[hybrid DFT (HSE06)] Mo4W3Ta (No. 47): mean density of states in a window of roughly ±0.4 eV centred on EF = 0.364 states/eV per atom
[rev-vdW-DF2] MgCaP2TeSe5 (No. 1) (remark: doubtful): average electron effective mass = 0.72 mₑ
[DFT (r2SCAN)] RuZrSb (No. 216), substitutional Pb impurity at the Sb site, 12.5% Pb doping: mean density of states in a window of roughly ±0.4 eV centred on EF = 1.060 states/eV per atom
[N12] ZnCd3Mg2S6 (No. 156), substitutional Cu impurity at the Cd site (site 1 of 3), substitution level 1/12 (remark: doubtful: the moment doesn't fit the electron count, so bands are partly filled on this k-mesh): net magnetic moment of the simulation cell (spin only) = 0.776 μ_B, largest local magnetic moment (spin contribution) = 0.270 μ_B
[hybrid DFT (HSE06)] Zn3Hg2S4Se(0 1 0) slab (No. 8), 5.9 Å thick: VBM depth below vacuum = 6.39 eV
[DFT (PBEsol)] MoHfCN (No. 157): bulk modulus = 264 GPa
[DFT (r2SCAN)] Ti4HfC2N3(1 1 0) slab (No. 107), 8.6 Å thick: E_surf = 1.52 J m⁻²
[r2SCAN+D3(BJ)-ATM] BiCuBaTe3 (No. 2), neutral Cu antisite on the Bi site, 36 atoms per supercell, pure elements as reference (remark: doubtful: it includes the strain energy of another functional's geometry): E_f = 1.47 eV
[DFT-LDA] Ir2YO6(11-20) slab (No. 162), 5.2 Å thick (remark: not the ground state; doubtful: it includes the strain energy of another functional's geometry): E_surf = 1.72 J m⁻²
[DFT (PBEsol)] Al4PtIr3 (No. 123), neutral Al vacancy (13-fold site), 32 atoms per supercell, pure elements as reference: E_f = 2.47 eV
[DFT (PBEsol)] Ba2CaNBi (P4/mmm): average volume per atom = 29.7 Å3/atom
[hybrid DFT (HSE06)] PtGdP (No. 187): magnetic moment per atom = 2.39 μ_B/atom
[DFT (PBEsol)] corundum-type Ti2O3 (No. 167), substitutional In impurity at the Ti site, substitution level 1/16: mean density of states in a window of roughly ±0.4 eV centred on EF = 0.562 states/eV per atom
[DFT (r2SCAN)] CrCu8 (I4/mmm), (001) surface, 7.3 Å film: work function Φ = 4.45 eV
[DFT (PBEsol)] Zn3CdMg3O7 (No. 160), neutral Zn vacancy (site 3 of 3), 42-atom simulation cell (remark: doubtful: the moment doesn't fit the electron count, so bands are partly filled on this k-mesh): calculated largest energy gap near the Fermi level = 0.516 eV, calculated electronic gap between occupied and empty levels = 0.000 eV
[r2SCAN+D4] InGa2AlO6 (R-3), (11-20) surface, 5.2 Å film: VBM depth below vacuum = 7.38 eV